First-principles data

At the RPBE level, matlockite-type PbBrF (remark: it relaxed far from the starting structure) shows a shear modulus of a randomly oriented polycrystal of 4.55 GPa, an aggregate Young's modulus of 11.4 GPa, an aggregate Poisson's ratio of 0.258, a C11 of 43.5 GPa, a C12 of 14.1 GPa and a C13 of 1.3 GPa.